Ti2SiGe3 (C2), +0.5% uniaxial strain along [001]
functional: r²SCAN
lattice parameter a: 4.978 Å
unit-cell parameter b: 8.521 Å
c: 5.031 Å
density ρ: 6.138 g/cm³
mean nearest-neighbour distance: 2.607 Å
shortest Ge–X distance (X in the first shell): 2.606 Å